[r2SCAN + spin-orbit coupling] tetragonal ScNbCoRu (space group P4mm): orbital magnetic moment of ruthenium with spins along c = -0.002 μB, orbital moment μL of Sc for spins parallel to the a axis = -0.006 μB
[r2SCAN + spin-orbit coupling] tetragonal Co2RhIr9 (space group P4/mmm): orbital moment μL of Co for spins parallel to the a axis = 0.068 μB, orbital magnetic moment of cobalt with spins along c = 0.059 μB